compound & case & method & remark & result \\
\hline
the intermediate in the aqueous cleavage of the Si-H bond of Si-H on the dimer of a nine-atom cage cut from Si(100) and capped with H (a cluster model of silicon) by water (helped by NH3) & 3 further explicit waters, etchant at 1 mol/L, associative path; at this point: adduct & B3LYP-D4/C-PCM & - & interatomic distance r(Si-H) for the bond to the departing group 1.497 angstrom; d(Si–O) of the new bond 1.885 angstrom; angle subtended at the central atom by the added group and the leaving group 90 deg \\
oxidative addition reaction Mo(CH$_{2}$CHCHCH$_{2}$)$_{2}$ + SiH$_{4}$ → MoH(CH$_{2}$CHCHCH$_{2}$)$_{2}$(SiH$_{3}$) in the gas phase & - & ωB97X-D3(BJ) & the bond is only partly broken in the product & Si–H distance in the product (broken bond) 1.88 angstrom; MBO of the broken Si–H bond in the product 0.24; Mo-Si distance in the product (new bond) 2.48 angstrom; Mayer bond order (MBO) of the newly formed Mo–Si bond in the product 0.84; Mo-H distance in the product (new bond) 1.70 angstrom; Mayer bond order (MBO) of the newly formed Mo–H bond in the product 0.66 \\